Simulation summary

| Crystal | Space group | Functional | Isotropic Eliashberg T_c [K] | experiment |
|---|---|---|---|---|
| tetragonal GeAs | - | isotropic Eliashberg theory in PBEsol | 0.8 | - |
| C15 HfW2 | Fd-3m, cubic | isotropic Eliashberg theory in PBEsol | 0.0 | - |
| Th2Tl | I4/mcm | isotropic Eliashberg theory in PBEsol | 0.5 | - |
| NaInPb6 | Fm-3m, cubic | isotropic Eliashberg theory in PBEsol | 3.0 | - |
| CsCl-type RuSi | Pm-3m | isotropic Eliashberg theory in PBEsol | 0.0 | - |
| HfZrCu | Ima2, orthorhombic | isotropic Eliashberg theory in r2SCAN | 10.1 | - |
| TiTa6W | R3m, rhombohedral | isotropic Eliashberg theory in PBEsol | 7.8 | - |
| BiPdTe | P213 | isotropic Eliashberg theory in PBEsol | 0.2 | superconducting temperature = 1.2 K (cobaltite type, approximate) |